[HSE06 on r2SCAN geometries] Ti₂CN (I4₁/amd, no. 141), Cuᵢ migration, ordered phase of the alloy (remark: not checked against measurements; a hybrid on so coarse a k-mesh is unreliable in a metal): E_m along [100] = 1.47 eV
[optB86b-vdW on r2SCAN geometries] HfB₂ (P6/mmm, no. 191), Cu diffusing by the vacancy mechanism, replacing hafnium, with a hafnium-site vacancy as its partner (remark: not checked against measurements; an upper bound; activation energies built on it missed their lab check): migration barrier within the (001) plane = 4.45 eV, upper limit on the migration energy for diffusion in all three dimensions = 8.61 eV, E_saddle,max (solute hops) − E_min (solute–vacancy pair) = 0.16 eV
[DFT-r2SCAN] Al₂Ti (Cmmm, no. 65), titanium-on-aluminum-site plus aluminum monovacancy pair, cell chosen so that a < b (remark: this method missed its lab check on diffusion in compounds; uses lower magnetic states in which it wasn't relaxed): migration energy along the c axis = 1.39 eV, activation energy for diffusion along c (formation + migration), stoichiometric crystal at 300 °C = 4.21 eV
[RPBE] V_Ca on the Ca/Si-terminated (001) surface of CrB-type CaSi, without surface reconstruction (remark: the same calculation in r2SCAN missed its lab check on pure metals' adatoms; its lowest form is Si vacancy plus Si on Ca's site; this ideal face wouldn't be stable in equilibrium): E_m (∥ [100]) = 1.33 eV, saddle-point energy for migration along [100] relative to the path's lowest metastable state = 0.80 eV
[DFT-PBEsol] zinc-blende SiGe (F-43m), Cr migration by the interstitial mechanism, an ordered alloy, path: the lowest for long-range travel, charge +1 (remark: not checked against measurements): migration energy barrier = 0.59 eV
[RPBE] diffusion of the Si vacancy along the coincidence interface of B20 CoSi(001) with TiN(001), 4:9 heterointerface supercell, azimuthal angle 0°, misfit strain of -2.4% and -2.4% accommodated in TiN (remark: the same calculation in r2SCAN missed its lab check; an idealized interface; not relaxed in its magnetic state; the interface was relaxed in a higher electronic state): activation energy for migration along [100] = 1.39 eV, activation energy for migration along [010] = 1.32 eV, lowest-direction migration energy relative to bulk = 0.40 eV, migration barrier in the easiest direction minus the bulk's, plus the segregation energy = -0.67 eV
[DFT-r2SCAN] TaSi₂ (P6₂22, no. 180), Cu diffusing by the vacancy mechanism, replacing tantalum, with a tantalum-site vacancy as its partner (remark: not checked against measurements; an upper bound; activation energies built on it missed their lab check): barrier to long-range 3D migration = 5.43 eV, E_saddle,max (solute hops) − E_min (solute–vacancy pair) = 1.84 eV
[r2SCAN+rVV10] diffusion of the Si self-interstitial in bulk CoSi2 (remark: the same calculation in r2SCAN missed its lab check; the defect's lowest form includes an antisite, and might come apart): activation energy for migration = 3.10 eV
[DFT-PBEsol] β-Ga₂O₃ (C2/m, no. 12), Sᵢ migration, path: the lowest for long-range travel along one line, charge 0 (remark: not checked against measurements): migration energy barrier = 0.26 eV
[DFT-r2SCAN] Ni self-interstitial diffusion along a grain boundary in CsCl-type NiAl (Σ3 symmetric tilt, plane (112), axis [11̄0]) (remark: not checked against measurements): activation energy for migration along [11̄0] = 0.10 eV, activation energy for migration along [111̄] = 0.98 eV, lowest-direction migration energy relative to bulk = -0.12 eV, migration barrier in the easiest direction minus the bulk's, plus the segregation energy = -1.32 eV
[DFT-r2SCAN] diffusion of the pair of substitutional S and a vacancy on Al sites along the Σ5 (310)[001] symmetric tilt grain boundary in L12 Al3Sc (remark: not checked against measurements): activation energy for migration along [001] = 1.63 eV, activation energy for migration along [13̄0] = 2.28 eV, lowest-direction migration energy relative to bulk = 0.23 eV, migration barrier in the easiest direction minus the bulk's, plus the segregation energy = -2.29 eV
[RPBE on r2SCAN geometries] MoSi₂ (I4/mmm, no. 139), Niᵢ migration (remark: not checked against measurements): migration barrier within the (001) plane = 3.41 eV, upper limit on the migration energy for diffusion in all three dimensions = 3.66 eV
[DFT-PBEsol] W (Im3̄m, no. 229), V_{W}-mediated Ge_{W} diffusion, path: the lowest for long-range travel: migration energy barrier = 2.05 eV
[RPBE] diffusion of the interstitial H in bulk θ-CuAl2 (remark: not checked against measurements): activation energy for migration = 0.12 eV
[DFT-PBEsol] Al adatom on a D0_22-structured Al₃Hf(001) slab terminated by Al atoms, terminating atoms displaced, lowest energy found at the periodicity of the truncated bulk (remark: the same calculation in r2SCAN missed its lab check on pure metals' adatoms): migration energy barrier = 0.86 eV, ΔE_f + ΔE_m for diffusive transport, stoichiometric crystal at 300 °C = 1.21 eV, migration barrier counted from the lowest metastable state on its path = 0.63 eV
[DFT-HSE06] B1 MgO, V_{O}-mediated C_{O} diffusion, path: the lowest for long-range travel, charge 0 (remark: a change of spin could lower the barrier; not checked against measurements): migration energy barrier = 3.95 eV, volume of migration, defined as +∂E_m/∂p = 8.9 Å^3
[DFT-HSE06] ordered Hf₀.₅Zr₀.₅O₂ (Pc, no. 7), Cuᵢ migration, an ordered alloy, path: the lowest for long-range travel along one line, charge +1 (remark: not checked against measurements): migration energy barrier = 1.18 eV
[DFT-HSE06] HfSiO4 (I41/amd), Cl migration by the vacancy mechanism, path: the lowest for long-range travel, on O's site, paired with a vacancy of O, charge +3 (remark: not checked against measurements): migration energy barrier = 3.32 eV
[DFT-r2SCAN] Al₈Mo₃ (C2/m, no. 12), aluminum-on-molybdenum-site plus molybdenum monovacancy pair, beta = 101° (remark: this method missed its lab check on diffusion in compounds; a lower path may exist; uses lower magnetic states in which it wasn't relaxed; the path runs obliquely to this direction): migration energy along the c axis = 5.65 eV, activation energy for diffusion along c (formation + migration), stoichiometric crystal at 300 °C = 9.35 eV, activation energy for c-axis migration, measured from the lowest-lying metastable configuration on the path = 5.07 eV
[DFT-r2SCAN] diffusion of the O self-interstitial along the (10-14) twin boundary in corundum Al2O3, in the -2 charge state (remark: not checked against measurements; no finite-size charge correction; the two grains differ in potential): activation energy for migration along [1̄21̄0] = 1.59 eV, activation energy for migration along [2̄021] = 1.26 eV, lowest-direction migration energy relative to bulk = 0.74 eV
[RPBE] diffusion of the interstitial Al along the Σ3 (112)[1-10] symmetric tilt grain boundary in rock-salt TiN (remark: not checked against measurements): activation energy for migration along [11̄0] = 2.22 eV
[DFT-PBEsol] wurtzite AlN (P63mc), C migration by the interstitial mechanism, path: the lowest for long-range travel within one plane, charge +2 (remark: not checked against measurements): migration energy barrier = 1.09 eV
[optB86b-vdW on r2SCAN geometries] Hf (P63/mmc), Al migration by the vacancy mechanism, on Hf's site, paired with a vacancy of Hf (remark: not checked against measurements): migration barrier within the (001) plane = 0.98 eV, upper limit on the migration energy for diffusion in all three dimensions = 1.10 eV, E_saddle,max (solute hops) − E_min (solute–vacancy pair) = 0.98 eV, vacancy–solute binding energy, positive for attraction = 0.00 eV
[DFT-r2SCAN] Al adatom on Al/Lu-terminated C15 Al2Lu(110), most stable bulk-truncated termination (remark: this method missed its lab check on pure metals' adatoms; a lower path may exist; uses lower magnetic states in which it wasn't relaxed; a lower electronic state may exist; this ideal face wouldn't be stable in equilibrium): migration energy barrier transverse to [1̄10] = 1.98 eV